Calculated properties

Compound	Space group	System	Theory	Surface energy σ [J/m2]
B31 MnP(001) slab	-	film thickness 8.8 Å	DFT-PBE	2.0
Li2O	Fm-3m	(311) surface, 12.6 Å film	rigid-ion Morse (force field)	1.4